Simulation summary

crystal; space group; system; theory; remark; substitutional energy [eV]
TaMoSe3Te; P3m1; Bi substituting for Te, 1 in 4; PBE; doubtful: it includes the strain energy of another functional's geometry; 0.66
monoclinic HfWTi2O8; Pm, monoclinic; substitutional Sc on the Ti site (site 1 of 2), sublattice concentration 1/8; LDA; doubtful: it includes the strain energy of another functional's geometry; -1.04